With DD-RSH-CAM, we obtain for Cu on the Mo site in 2H-molybdenum ditelluride (P6₃/mmc) (remark: this charge state isn't settled) a shortest Cu–Te separation, defect charge -2 of 2.52 Å, a Δr(Cu) from the lattice site, q = -2 of 0.95 Å, a shortest Cu–Te separation, defect charge -4 of 2.52 Å and a Δr(Cu) from the lattice site, q = -4 of 0.94 Å.